Br4Cl2K2Pd (C2/m) / HSE06 hybrid DFT / calculated E_g: 1.43 eV
ZrS2IBr (P-1) / HSE06 hybrid DFT / calculated E_g: 2.18 eV
Rb2TiF8 (rubidium titanium fluoride) (C2/m) / HSE06 hybrid DFT / calculated E_g: 5.49 eV
Fr2Pb3O6 (francium lead oxide) (C2/m) / HSE06 hybrid DFT / calculated E_g: 1.83 eV
BCuLaO5Ra (P4bm) / HSE06 hybrid DFT / calculated E_g: 2.68 eV
Cs2PuF6 (cesium plutonium fluoride) (P-3m1) / r2SCAN meta-GGA / calculated E_g: 1.59 eV
Sr12Mn6O23 (P-1) / HSE06 hybrid DFT / calculated E_g: 1.87 eV
LiSc2NbN4 (Fmm2) / HSE06 hybrid DFT / calculated E_g: 1.61 eV
BiMnSe3 (bismuth manganese selenide) (P21/m) / HSE06 hybrid DFT / calculated E_g: 0.00 eV
KNaMg2Si4O10F2 (C2/m) / GW (G0W0@r²SCAN) / calculated E_g: 9.25 eV
Ag4Bi2O5 (Pnna) / HSE06 hybrid DFT / calculated E_g: 2.84 eV
La5Ru19P12 (lanthanum ruthenium phosphide) (P-62m) / r2SCAN meta-GGA / calculated E_g: 0.00 eV
vanadium tetrafluoride (VF4) (C2/m) / HSE06 hybrid DFT / calculated E_g: 4.07 eV
Cr4GeTe8 (F-43m) / HSE06 hybrid DFT / calculated E_g: 0.00 eV
Pb2HfTiO6 (lead hafnium titanium oxide) (I4mm) / HSE06 hybrid DFT / calculated E_g: 3.43 eV
Zr2NiC (zirconium nickel carbide) (Cmcm) / r2SCAN meta-GGA / calculated E_g: 0.00 eV